r2SCAN on HSE06 geometries predicts that O_i–In_Ga in monoclinic Ga2O3 (defect charge -1, S = 1/2, Ga position (6 × O, d_avg = 2.00 Å), ~C1 point symmetry) (remark: this charge is never the stable one) has a N↑ − N↓ summed over all Ga atoms of -0.02 electrons, a N↑ − N↓ summed over all In atoms of -0.01 electrons and a N↑ − N↓ summed over all O atoms of 1.03 electrons.